At the PBEsol level, YRu in R-3m, #166 shows a formation energy of 0.12 eV per atom.

According to PBEsol, TiSeO5 in C2/c, #15 has a formation energy of -1.66 eV per atom.

At the PBEsol level, SnCd3SeTe3 in Amm2, #38 shows a formation energy of -0.29 eV per atom.

According to vdW-DF-C09, Ta2GaSi in P63/mmc has a formation energy of -0.04 eV per atom.